Calculated properties

freestanding HfO2 membrane with (101) faces and 5 cation layers, derived from the tetragonal P42/nmc polymorph, indexed using lattice constants 3.6 × 3.6 × 5.2 Å, double-sided O adsorption as peroxo species, +4 O per face per lateral cell of 45 Å²; r2SCAN on r2SCAN+rVV10 geometries (remark: not checked against measurements; it may have no barrier to the lower form; only metastable); surface formation energy (mean of both faces, relative to the crystal and free O2 at 0 K) 2.20 J m⁻²; vacuum-level difference ΔE_vac between the two sides (absolute value) 0.01 eV
amorphous phase of In-Ga-Zn-O with 1:2:1 cation stoichiometry, Ga atom (bonded to 4 O at 1.83 to 1.84 Å), quenched structure 6, no defects; LAK on r2SCAN geometries (remark: such values missed their lab check; a learned potential made the glass); ⁷¹Ga quadrupolar coupling constant C_Q 16.3 MHz
amorphous phase of In-Ga-Zn-O with 2:3:1 cation stoichiometry, O atom (neighbours Ga at 1.81 Å (which has 4 O), Ga at 1.86 Å (4 O), In at 2.12 Å (6 O); 2.06 Å from the defect) at an O vacancy (charge +2; the missing O was bonded to 1 In and 2 Ga; nearest metals Ga at 2.3 Å, Ga at 2.4 Å, In at 2.6 Å, Zn at 2.8 Å and Ga at 3.1 Å), broadening = 1 eV, energy calibrated to expt. ZnO peak; LAK with a full core hole on r2SCAN geometries (remark: such values missed their lab check; a learned potential made the glass; includes a lasting rearrangement of the glass); O K-edge onset energy (σ = 0.25 Mb) 532.88 eV; absorption-weighted mean photon energy ⟨E⟩ at the O K edge from 528 to 548 eV 538.78 eV; location of the 1st of 2 maxima in the O K-edge absorption cross-section 534.5 eV; O K-edge XAS peak position (peak 2 of 2) 540.1 eV
w-aluminium nitride, substitutional Hf on the Al site complexed with a N monovacancy (HfAl–VN), charge +1, spin 1/2, about Cs symmetry, nucleus: Hf with 4 N at 2.04 to 2.88 Å, part of the defect and with the most spin; PBEsol on HSE06 geometries; Voronoi atomic spin population ρ 0.330 electrons
the reaction CH3CNCH3* → CH3CNCH2* + H* on Al/Cu-terminated θ-CuAl2(101); rev-vdW-DF2 (remark: not checked against measurements); ΔrE for separately adsorbed species 0.44 eV
Nb/GaN(10-10) (single adatom, bare surface); transition-state theory on HSE06//r2SCAN+rVV10 with r2SCAN+rVV10's prefactor (remark: the same calculation in r2SCAN+rVV10 missed its lab check on barriers; the adatom is metastable, as it's lower once it enters or rearranges the surface; assumes that the spin changes freely along the path); surface-diffusion hop rate per path, lowest-barrier direction, 25 °C 4.2e-06 s⁻¹; surface-diffusion hop rate per path, lowest-barrier direction, 100 °C 0.021 s⁻¹; surface-diffusion hop rate per path, lowest-barrier direction, 250 °C 340 s⁻¹; surface-diffusion hop rate per path, lowest-barrier direction, 400 °C 75000 s⁻¹
Pt at the coincidence interface of Cu(111) with Ta-terminated WC-type TaN(0001), most stable site, one solute atom per 0.66 nm², matched at 4:3 surface cells, rotated by 30°, TaN strained by -0.6% and -0.6%; r2SCAN (remark: an idealized interface, with no sites tried inside the TaN); shortest Pt-Cu distance from the solute 2.44 angstrom; shortest Pt-Ta distance from the solute 2.54 angstrom; Q_Bader(Pt solute) -1.06 e; Hirshfeld magnetic moment of the Pt solute 0.00 Bohr magnetons; Voronoi cell volume of the Pt solute 13.4 Å^3
nickel monoaluminide (NiAl) (Pm-3m), interstitial I diffusion, lowest-energy state has I occupying an Al site with that Al displaced, I2 partial pressure 1 bar, assuming dilute solution and no compound; RPBE + harmonic transition-state theory on rescaled r2SCAN geometries and vibrations (remark: not checked against measurements; the lowest interstitial has a host atom off its site, which may take a high barrier to reach; the small cell strains the interstitial, raising its energy; the small cell strains the saddle, raising its energy; one saddle of the network is mostly a move of host atoms, with an assumed prefactor; reaching this path from the most stable site may cost more); log10 permeability in atoms/(m·s) at 100 °C -113.4; log10 permeability in atoms/(m·s) at 400 °C -55.0; log10 permeability in atoms/(m·s) at 800 °C -27.9
perovskite BaTiO3 with 1 Mg for Ti and 1 W for Ti in 8 formula units, lowest arrangement found, stress-free, space group Cm, pseudocubic axes a ≤ b ≤ c, single domain at 0 K and fixed strain; r2SCAN+rVV10 with PBEsol's Born charges and ε∞ (remark: this method missed its lab check; the cell is polar, so this may be a frozen ferroelectric's response); lowest principal static dielectric constant 31.8; intermediate principal static dielectric constant 77.4; static relative permittivity εr (maximum principal value) 98.1
Nb-on-Hf substitutional defect near the amorphous HfO2/amorphous SiO2 heterointerface, distance to interface 2 = 0.2 Å, in a-HfO2, O coordination number 7; HSE06 (remark: one site in one model; not converged with the cell's size; this method missed its lab check); Fermi level above the amorphous HfO2 VBM at which charge states 0 and -1 have equal formation energy 4.10 eV; separation between the amorphous HfO2 conduction-band edge and the 0/-1 trap level, EC − Et 1.45 eV; Fermi level above the amorphous SiO2 VBM at which charge states 0 and -1 have equal formation energy 4.57 eV; separation between the amorphous SiO2 conduction-band edge and the 0/-1 trap level, EC − Et 2.90 eV
gaseous MoOCl3, name: trichlorooxomolybdenum; binary-encounter-Bethe (BEB) theory on G0W0 levels//ωB97X-D3(BJ) (remark: not checked against measurements); ⟨σ_ion v⟩ for Maxwellian electrons at kT_e = 2 eV 2.6e-16 m³/s; ⟨σ_ion v⟩ for Maxwellian electrons at kT_e = 3 eV 2.6e-15 m³/s; ⟨σ_ion v⟩ for Maxwellian electrons at kT_e = 5 eV 1.9e-14 m³/s; ⟨σ_ion v⟩ for Maxwellian electrons at kT_e = 10 eV 1.1e-13 m³/s
beta-Ga2O3 (C2/m), Fe on Ga's site next to Ge on Ga's site, charge +1, spin 5/2, on the Ga site with 4 O at a mean 1.84 Å and the Ga site with 6 O at a mean 2.00 Å, about C1 symmetry, nucleus: Ga with 4 O at 1.83 to 1.86 Å, 3.28 Å from the atom with the most spin; DD-PBE0 on HSE06 geometries; ⁶⁹Ga quadrupole coupling constant 14.0 MHz; Voronoi atomic spin population ρ 0.006 electrons